{"formula": "CF3/NiSi(010), clean surface, Pnma setting (b shortest)", "case": "0.89 intact molecules per nm²", "xc": "rev-vdW-DF2", "remark": "may include a relaxation of the slab itself; the thin slab distorts; the surface is metastable, as it has a lower form; at best metastable, as a reacted form is lower in r2SCAN+rVV10", "shortest C(adsorbate)-Si(surface) bond length [Å]": 1.98}